Computed values

HfIn2 (Cmmm) / r2SCAN meta-GGA / unit-cell edge length a 4.309 angstrom / b 13.54 angstrom / unit-cell edge length c 4.471 angstrom / crystal density 10.39 g/cc / average nearest-neighbor distance ⟨dNN⟩ 3.012 angstrom / smallest interatomic separation 2.953 angstrom
HfZr2Co3 (P-3m1), vanadium-for-zirconium substitution (site 1 of 3), 1 in 12 / r2SCAN meta-GGA / unit-cell edge length a 4.496 angstrom / unit-cell edge length c 11.02 angstrom / ⟨d⟩ from the doped site to its 8 NNs 2.760 angstrom / volumetric strain based on volume per atom -1.482 %
GeBi2Te4 (R-3m), titanium-for-bismuth substitution (Ti_Bi), 1 in 8 / r²SCAN+rVV10 / unit-cell edge length a 4.313 angstrom / unit-cell edge length c 41.77 angstrom / ⟨d⟩ from the doped site to its 6 NNs 2.891 angstrom / volumetric strain based on volume per atom -1.464 %
NiSe2 (I41/amd), Sn substituting for Ni, 1 in 8 / GGA-PBEsol / unit-cell edge length a 7.035 angstrom / unit-cell edge length c 9.780 angstrom / ⟨d⟩ from the doped site to its 6 NNs 2.679 angstrom / volumetric strain based on volume per atom 5.358 %